With DFT (PBEsol), we obtain for In₄AlPSb₄ in R3m (remark: without LO-TO splitting) a highest-frequency Γ mode without LO–TO splitting of 311 cm-1. With AM05, we obtain for Zr₈Co₂NiPt in P422 a formation energy per atom of -0.41 eV atom⁻¹. Calculations on TiMo2Si2C5 in P3m1 with vdW-DF-cx yield a formation energy per atom of 0.10 eV atom⁻¹. Calculations on BaCaPt₂N₂ in P-4m2 with MS-PBEl yield a formation energy per atom of -0.58 eV atom⁻¹. Calculations on MgIn2Se4 in I-4 with DFT-LDA yield a volume per atom of 27.0 Å³/atom. With HSE06 hybrid DFT, we obtain for Ag₄CuAu₃Sb₄ in I-42m a N(E) within ~0.4 eV of EF of 0.260 states/eV per atom. With HSE06 hybrid DFT, we obtain for KLiPdO₂ in C2/m a computed bandgap of 2.84 eV. Calculations on spinel CdAl₂O₄ in Fd-3m (under +4.5% shear between [110] and [001]) with DFT-LDA yield an average high-frequency dielectric constant of 3.731 and an isotropically averaged refractive index n(λ → ∞) of 1.932. With DFT (PBEsol), we obtain for MgMoS₄ in P2/c (remark: without LO-TO splitting) a highest-frequency Γ mode without LO–TO splitting of 437 cm-1. Calculations on Sr₂CdPAs in P2₁/m with HSE06 hybrid DFT (remark: doubtful: a reported test of magnetic order or of stability may not show what is said of it) yield a highest Γ-point phonon frequency of the simulation cell of 290.3 cm-1. With DFT-LDA, we obtain for AgPdH₃ in P6₃/mmc (lattice parameters set to KPdH₃ values) (remark: without LO-TO splitting) a highest-frequency Γ mode without LO–TO splitting of 1423 cm-1. With DFT-LDA, we obtain for LaHgSbO in P4/nmm a lowest zone-centre optic mode frequency (negative when imaginary) of 41.96 cm-1. With DFT (PBEsol), we obtain for Ta₃CrRu₄ in Im-3m a bulk modulus K of 264 GPa. Calculations on Na2La2SSe3 in P3m1 with SevenNet-0+D3(BJ) (machine-learned potential) yield a bulk modulus K of 35 GPa. Calculations on In₂STeSe in Cc with r2SCAN meta-GGA yield an average high-frequency dielectric constant of 6.839 and an isotropically averaged refractive index n(λ → ∞) of 2.615. With Stillinger-Weber (force field), we obtain for ZnHg₂Te₃ in I-4m2 (remark: without LO-TO splitting) a highest-frequency Γ mode without LO–TO splitting of 258 cm-1. With r2SCAN meta-GGA, we obtain for BaMg₂O₃ in Immm a computed direct band gap of 4.022 eV. Calculations on CaRhP in I4₁md with optB88-vdW yield a volume per atom of 19.3 Å³/atom. With MACE-MPA-0 (machine-learned potential), we obtain for Ti₂V₃Mn in R-3m a lowest zone-centre optic mode frequency (negative when imaginary) of 122.8 cm-1. With DFT (PBEsol), we obtain for Sc3Se2S in Cmcm a formation energy per atom of -1.77 eV atom⁻¹. With DFT-LDA, we obtain for ScAl₂N₃ in I-4m2 (-0.75% strain applied along the [100] axis) a computed bandgap of 2.28 eV. With GFN1-xTB (tight binding), we obtain for ordered Si₀.₄₃₇₅Ge₀.₅₆₂₅ in P3m1 (+2.4% strain applied along the [0001] axis) a lowest zone-centre optic mode frequency (negative when imaginary) of 30.82 cm-1. With HSE06 hybrid DFT, we obtain for Sc₂MoO₆ in I-42m a volume per atom of 12.1 Å³/atom. With DFT (PBEsol), we obtain for MgCd₃S₃Se in Cm a formation energy per atom of -0.81 eV atom⁻¹. With DFT (PBEsol), we obtain for LiSc₂TaO₆ in R3 (remark: doubtful) an effective mass of electrons of 3.12 m_e. Calculations on Ta₂PtAl₃ in P3m1 with SevenNet-0 (machine-learned potential) (remark: doubtful: it relaxed to a cell whose proportions differ from the given one's by over 8%) yield a volume per atom of 17.0 Å³/atom. Calculations on ordered Ge₀.₆Si₀.₄ in Imm2 with r2SCAN meta-GGA yield a volume per atom of 21.6 Å³/atom. With BLYP, we obtain for AlAsO₄ in F-43m (remark: doubtful) a hole eff. mass (directional harmonic avg.) of 1.854 m_e. Calculations on In₂PBi in I-42d with vdW-DF2 yield a computed bandgap of 0.00 eV. Calculations on Ca2CuS3 in Immm with r2SCAN meta-GGA yield a volume per atom of 20.9 Å³/atom. With DFT (PBEsol), we obtain for LaInGa in P3m1 a N(E) within ~0.2 eV of EF of 0.537 states/eV per atom, a mean magnitude of the group velocity on the Fermi surface of 4.398 10⁵ m/s, a polycrystalline shear modulus in the Voigt-Reuss-Hill approximation of 39.65 GPa, a Hill Young's modulus EH of 97.65 GPa, an elastic tensor component C11 of 137.4 GPa and an elastic tensor component C12 of 32.36 GPa. With r2SCAN meta-GGA, we obtain for chi-WCo₃ ((0001)-plane biaxial strain: -3%) a N(E) within ~0.2 eV of EF of 0.561 states/eV per atom, a spin polarization around the Fermi energy of 9.74 %, a largest local spin magnetic moment μ_spin of 0.744 Bohr magnetons, a strain energy per atom of 45.00 meV atom⁻¹ and an average in-plane normal stress (+ tensile, − compressive) of -22.64 GPa.